r2SCAN gives V_{Ir} (q = 0) in Hf2Ir2La [I4/mmm] (pure-element reservoirs, 25-atom supercell) a defect formation energy of 4.35 eV.
GAM predicts that Fe4NiPt5Cu2 [I4/mmm] (remark: doubtful: it includes the strain energy of another functional's geometry) has a Fe2Ni3Cu–Fe2Pt3Cu mixing energy (P4/mmm endmembers as reference) of 5.373 meV/atom.
SevenNet-l3i5 (machine-learned potential) predicts that Sr6ZrO8 [Fm-3m] has a B0 of 88 GPa.
PBEsol gives the (010) surface of Bi2InS4I [C2/m] (7.9 Å film) a γ_surf of 0.31 J m⁻².
PET-OMat-S (machine-learned potential) predicts that Zn_{Ti} (q = 0) (site 2 of 3) in MoTi5Zn4 [P4/mmm] (pure-element reservoirs, 40-atom supercell) has a defect formation energy of 0.27 eV.
PBEsol predicts that the (010) surface of Sr3Mg2Al4 [C2/m] (9.6 Å film) has a γ_surf of 0.74 J m⁻².
HSEsol predicts that Ag4Al3Cu (1 1 0) [P2/m] (t_film = 12.3 Å) has a calculated electronic band gap of 0.00 eV.
vdW-DF-C09 gives S_{Se} (site 4 of 5) in Hf3Se10V2 [P-1] (substituted fraction x = 1/20) (remark: doubtful: the cells may differ in a second way, such as a distortion that only some of them made, so their differences needn't come from the stated change) a N(E) within ~0.4 eV of EF of 0.436 states/eV per atom, a spin polarization near the Fermi level of 67.04 %, a total magnetic moment per cell of 4.527 Bohr magnetons and a largest local spin magnetic moment μ_spin of 1.349 Bohr magnetons.
r2SCAN predicts that Ru_{Ge} (next to 3 Co and 6 Ti) in CoGeTi [P31m] (substituted fraction x = 1/9) has a N(E) within ~0.4 eV of EF of 0.550 states/eV per atom and a spin polarization near the Fermi level of 2.87 %.
rev-vdW-DF2 predicts that Ti_{Nb} (q = 0) in K3Nb2O9Ti [P-3m1] (30-atom supercell) has a N(E) within ~0.4 eV of EF of 0.464 states/eV per atom.
MACE-MPA-0 (machine-learned potential) predicts that the (110) surface of K3CrH6 [Fm-3m] (11.9 Å film) has a γ_surf of 0.41 J m⁻².
DD-RSH-CAM gives Ru_{Si} (4-fold site) in benitoite-type BaO9Si4 (substituted fraction x = 1/8) a calculated maximum gap around the Fermi energy of 6.296 eV and a calculated electronic gap between occupied and empty levels of 6.296 eV.
rVV10 gives V_{S} (q = 0) (site 4 of 5) in Hf2S10Sn3 [P-3m1] (45-atom supercell) a calculated maximum gap around the Fermi energy of 0.695 eV and a calculated electronic gap between occupied and empty levels of 0.695 eV.
SevenNet-l3i5+D3(BJ) (machine-learned potential) gives BaScCuTe3 [P21/m] a cell volume per atom of 29.5 A^3/atom.
PET-MAD-S 1.6 (machine-learned potential) predicts that Sr substituting for Ba in BaMg2Ga6 [Immm] (1 in 4) has a ΔE_sub of 0.15 eV.
HSE06 gives NiRh [I41/amd] a N(E) within ~0.4 eV of EF of 0.878 states/eV per atom.